First-principles data

Calculations on tetragonal LaAgBi2 [P4/nmm] with DFT-PBEsol (remark: without LO-TO splitting) yield a highest Γ-point phonon frequency of 129 cm^-1.
With DFT-r2SCAN, we obtain for rhombohedral LiLa2FeO6 [R-3] (remark: not the ground state; without LO-TO splitting) a highest Γ-point phonon frequency of 701 cm^-1.
Calculations on orthorhombic HfTaPt4 [Pmmm] with DFT-r2SCAN (remark: without LO-TO splitting) yield a highest Γ-point phonon frequency of 179 cm^-1.
With DFT-r2SCAN, we obtain for monoclinic BaSi4O9 [C2] (on the lattice of PbSi4O9) (remark: without LO-TO splitting) a highest Γ-point phonon frequency of 1061 cm^-1.
Calculations on tetragonal Cu4HgO5 [I4/m] with DFT-PBEsol (remark: without LO-TO splitting) yield a highest Γ-point phonon frequency of 661 cm^-1.
With DFT-HSE06, we obtain for tetragonal NbAuAl2 [P4/mmm] (-1% biaxial strain in the (100) plane) (remark: without LO-TO splitting) a highest Γ-point phonon frequency of 336 cm^-1.
Calculations on Cd3PbSTe3 [P3m1] with DFT-PBEsol (remark: without LO-TO splitting) yield a highest Γ-point phonon frequency of 249 cm^-1.
Calculations on Mg5STe4 [Imm2] with PET-OMAD-S (machine-learned potential) (remark: without LO-TO splitting) yield a highest Γ-point phonon frequency of 324 cm^-1.
Calculations on B19 TiPt [Pmma] (+4.5% uniaxial strain along [001], other dimensions held) with PET-OMat-S (machine-learned potential) (remark: without LO-TO splitting) yield a highest Γ-point phonon frequency of 225 cm^-1.
With DFT-PBEsol, we obtain for orthorhombic BaZnO2 [Cmcm] (-1% biaxial strain in the (010) plane) (remark: without LO-TO splitting) a highest Γ-point phonon frequency of 642 cm^-1.
With DFT-HSE06, we obtain for NiAlP [F-43m] (remark: without LO-TO splitting) a highest Γ-point phonon frequency of 316 cm^-1.
Calculations on cubic SrAl2Y [Fm-3m] with DFT-HSE06 (remark: without LO-TO splitting) yield a highest Γ-point phonon frequency of 210 cm^-1.
With r2SCAN+D3(BJ), we obtain for HfPt3S8 [P-3m1] (-3% biaxial strain in the (0001) plane) (remark: without LO-TO splitting) a highest Γ-point phonon frequency of 360 cm^-1.
Calculations on rhombohedral NbV2C2 [R-3m] with DFT-PBEsol (remark: without LO-TO splitting) yield a highest Γ-point phonon frequency of 642 cm^-1.
Calculations on tetragonal LiHg2GaTe4 [I-42m] with DFT-PBEsol (remark: without LO-TO splitting) yield a highest Γ-point phonon frequency of 313 cm^-1.
Calculations on orthorhombic TiMo5 [Cmmm] (on the lattice of VMo5) with HSE03 (remark: without LO-TO splitting) yield a highest Γ-point phonon frequency of 310 cm^-1.